Computed values

Compound & Space group & Case & Functional & Remark & Result \\
\hline
SrPdPtAs2 & P4/nmm & (110) surface, 4.4 Å film & DFT-PBE & - & workfunction 3.72 eV \\
graphite (C) & P63/mmc & Li substituting for C (site 1 of 2), 2.08% Li & r2SCAN+rVV10 & doubtful: the cell's symmetry or starting geometry may have kept it from a lower structure & total spin magnetic moment of the cell 3 μ_B; maximum local spin moment 0.459 μ_B \\